Calculated properties

## SrSnO3 (Cmcm), Bi substituting for Sn, 1 in 6
r2SCAN results
remark: doubtful: the moment doesn't fit the electron count, so bands are partly filled on this k-mesh
total spin magnetic moment of the cell: 0.778 μB
maximum atom-resolved spin moment: 0.116 μB

## Fe1 Hf1 Mg1 Sc1 (P4mm, No. 99), (110) slab, 4.3 Å thick
r2SCAN results
average nearest-neighbor distance ⟨d_NN⟩: 2.584 Å
distance between the top and bottom atomic planes of the slab: 2.289 Å
shortest interatomic contact: 2.414 Å

## Au2 Sn3 (R-3c, No. 167)
PBEsol results
atomic volume: 25 Å³/atom

## Co1 Ir1 W2 (P4/mmm, No. 123), Fe incorporated on the Co sublattice (FeCo), substitution level 1/8
r2SCAN results
lattice parameter a: 3.816 Å
length of lattice vector c: 3.832 Å
mean distance between the dopant and its 12 nearest neighbours: 2.700 Å
per-atom volume change ΔV/V_0: 0.073 %

## Gd1 Ni4 Si1 (Cmmm, No. 65)
PBEsol results
atomic volume: 13 Å³/atom

## tetragonal Cr2B, O incorporated on the B sublattice (OB), 12.5% O doping
r2SCAN+rVV10 results
density of states within about 0.4 eV of the Fermi energy: 0.785 states/eV per atom

## BaAuO2 (C2/m)
r2SCAN results
lattice parameter a: 7.335 Å
unit cell dimension b: 10.18 Å
length of lattice vector c: 3.868 Å
density: 8.424 g/cc
average nearest-neighbor distance ⟨d_NN⟩: 2.193 Å
β (conventional cell): 90.20 °

## N2 Pb1 S2 (P2_12_12_1, No. 19), Se incorporated on the S sublattice (SeS) (1-fold site), substitution level 1/16
PET-MAD-S 1.6 (machine-learned potential) results
remark: doubtful: it includes the strain energy of another functional's geometry
substitutional energy: 0.2 eV

## Cd1 Hg1 Se1 Te1 (Pmc2_1, No. 26), (010) slab, 7.7 Å thick
PBEsol results
IP: 5.0 eV

## In6 N8 Si1 Zn1 (P-42m, No. 111), Sn incorporated on the Si sublattice (SnSi), substitution level 1/4
PET-OMat-S (machine-learned potential) results
substitutional energy: 2.7 eV

## Ba1 Co2 S3 (Cmcm, No. 63), Se incorporated on the S sublattice (SeS) (4-fold site), substitution level 1/12
MACE-MPA-0 (machine-learned potential) results
substitutional energy: 0.5 eV

## Al1 Sb2 Ti8 (C2/m, No. 12)
PET-MAD-S 1.6 (machine-learned potential) results
formation energy from the elements: -0.4 eV/atom

## Sn1 Ta1, (001) surface slab, t ≈ 11 Å, outermost Sn atoms replaced with Pb
r2SCAN results
density of states within about 0.2 eV of the Fermi energy: 0.438 states/eV per atom

## Bi2 O9 Si3 (P6_3/m, No. 176)
vdW-DF-C09 results
remark: doubtful: it includes the strain energy of another functional's geometry
formation energy from the elements: -2.3 eV/atom

## Al1 Au3 Sr2 Zn4 (C222, No. 21), Hg incorporated on the Au sublattice (HgAu) (5-fold site), substitution level 1/9
r2SCAN results
substitutional energy: 0.7 eV

## Mo3 Nb1 Se7 Te1 (P1, No. 1), Sc incorporated on the Mo sublattice (ScMo) (next to 5 Se and 1 Te), substitution level 1/6
HSE06+D3(BJ) results
remark: doubtful: it includes the strain energy of another functional's geometry
substitutional energy: 0.0 eV

## MoRh2Co (Pmm2)
r2SCAN results
density of states within about 0.4 eV of the Fermi energy: 0.784 states/eV per atom
spin polarisation near the Fermi level: -0.96 %
maximum atom-resolved spin moment: 1.422 μB

## Ag6 Mg1 Rh2 Sc7 (I4mm, No. 107)
HSE06 results
density of states within about 0.4 eV of the Fermi energy: 0.537 states/eV per atom
formation energy referenced to the P4/mmm phases of Sc4RhAg3 and Mg4RhAg3: 6.660 meV/atom

## Pb1 S3 Sn2 (P-1, No. 2), neutral Sn antisite on the Pb site (SnPb), 36 atoms per supercell, pure elements as reference
HSE06 results
remark: doubtful: it includes the strain energy of another functional's geometry
ΔE_f: 0.1 eV

## Bi2 O7 Sr2 (Imma, No. 74), As incorporated on the Bi sublattice (AsBi) (site 1 of 2), substitution level 1/8
r2SCAN results
theoretical maximum bandgap in the neighbourhood of the Fermi energy: 0.653 eV
theoretical HOMO-LUMO gap: 0.653 eV

## Mo5Cr4 (I4/mmm), W substituting for Mo (14-fold site), 6.67% W
r2SCAN results
lattice parameter a: 9.067 Å
length of lattice vector c: 3.039 Å
mean distance between the dopant and its 14 nearest neighbours: 2.812 Å
per-atom volume change ΔV/V_0: -0.001 %

## Nb2CN (Imm2), (100) surface, 6.0 Å film
PBEsol results
work function: 4.0 eV

## B1 Ni6 Si2 (P31m, No. 157), neutral Si vacancy (VSi), periodic cell with 27 atoms
HSE06 results
density of states within about 0.4 eV of the Fermi energy: 0.390 states/eV per atom

## B20 NiSi, Pb incorporated on the Ni sublattice (PbNi), 6.25% Pb doping
r2SCAN results
mean distance between the dopant and its 7 nearest neighbours: 2.879 Å
per-atom volume change ΔV/V_0: 10.45 %

## Au1 Na1 Pb1 Se2 (P-1, No. 2)
HSE06 results
theoretical maximum bandgap in the neighbourhood of the Fermi energy: 1.429 eV
theoretical HOMO-LUMO gap: 1.429 eV

## Cu5 Mg1 (F-43m, No. 216), Zn incorporated on the Mg sublattice (ZnMg), substitution level 1/4
SevenNet-l3i5 (machine-learned potential) results
substitutional energy: 0.5 eV

## Ni7Li3Cu2 (Pmm2)
r2SCAN results
density: 7.087 g/cc
average nearest-neighbor distance ⟨d_NN⟩: 2.420 Å
lattice parameter a: 2.452 Å
unit cell dimension b: 7.434 Å
length of lattice vector c: 7.181 Å
mean Cu–neighbor distance (12 nearest neighbors): 2.507 Å

## Al3 Pd1 Ta2 (P6_3/mmc, No. 194)
r2SCAN+SOC results
density of states within about 0.4 eV of the Fermi energy: 0.371 states/eV per atom

## Al6 Cr1 Ti1 (P4/mmm, No. 123), neutral Al vacancy (VAl) (next to 8 Al and 4 Ti), periodic cell with 32 atoms
PBEsol results
average outward relaxation of the first-neighbor shell around the defect: -0.017 Å
max. displacement of host atoms: 0.036 Å

## Au2 Cu3 Pt2 (P-1, No. 2), (001) slab, 12.3 Å thick
vdW-DF3-opt1 results
work function: 5.4 eV

## Ag6 Ca1 Ga4 (P-6m2, No. 187), Cd incorporated on the Ga sublattice (CdGa) (9-fold site), substitution level 1/12
LDA results
remark: doubtful: it includes the strain energy of another functional's geometry
substitutional energy: 0.5 eV

## C1 Mo1 N1 Nb1 (P-6m2, No. 187), neutral C antisite on the N site (CN), 32 atoms per supercell, pure elements as reference
r2SCAN results
ΔE_f: 1.5 eV